First-principles data

YNbAsO [P4/nmm, #129] by r2SCAN -> ⟨V_Bader⟩(Y) 13.6 Å³, ⟨V_Bader⟩(Nb) 17.1 Å³, ⟨V_Bader⟩(As) 27.1 Å³, ⟨V_Bader⟩(O) 12.9 Å³
SnHSe2 [Pm] by r²SCAN+rVV10 -> ⟨V_Bader⟩(Sn) 23.1 Å³, ⟨V_Bader⟩(H) 6.3 Å³, ⟨V_Bader⟩(Se) 34.8 Å³